Computed values

| Compound | Space group | Method | Remark | Result |
|---|---|---|---|---|
| MgSiAsP | I212121, #24 | hybrid DFT (HSE06) | - | electronic permittivity 7.96; refractive index 2.82; birefringence 0.057; reflectance below the gap 0.227; electronic polarisability 14.7 Å³ per formula unit |
| AgBiOS | P4/nmm, #129 | DFT (r2SCAN) | has imaginary modes | electronic permittivity 9.61; refractive index 3.10; birefringence 0.156; reflectance below the gap 0.262; electronic polarisability 12.6 Å³ per formula unit; highest polar longitudinal frequency 504 cm-1 |
| Tl2ZnI4 | P21, #4 | r2SCAN and r2SCAN+rVV10 | - | electronic permittivity 4.96; ionic permittivity 7.21; refractive index 2.23; birefringence 0.055; reflectance below the gap 0.144; electronic polarisability 36.8 Å³ per formula unit |
| rynersonite (calcium metatantalate) | - | hybrid DFT (HSE06) | - | electronic permittivity 4.26; refractive index 2.06; birefringence 0.157; reflectance below the gap 0.121; electronic polarisability 13.9 Å³ per formula unit |
| MgCoO2 | P21/m | r2SCAN+U and HSE06 | - | electronic permittivity 3.83; ionic permittivity 7.55; refractive index 1.96; birefringence 0.045; reflectance below the gap 0.105; electronic polarisability 4.40 Å³ per formula unit |
| calcium tin oxide | Imma, #74 | DFT (r2SCAN) | - | electronic permittivity 3.90; refractive index 1.98; birefringence 0.018; reflectance below the gap 0.107; electronic polarisability 7.35 Å³ per formula unit; highest polar longitudinal frequency 766 cm-1 |
| NiTiTaO6 | P42nm | hybrid DFT (HSE06) | - | electronic permittivity 6.16; refractive index 2.48; birefringence 0.373; reflectance below the gap 0.181; electronic polarisability 14.4 Å³ per formula unit |
| RbSbS2 | P-1 | hybrid DFT (HSE06) | - | electronic permittivity 5.03; refractive index 2.24; birefringence 0.562; reflectance below the gap 0.147; electronic polarisability 16.0 Å³ per formula unit |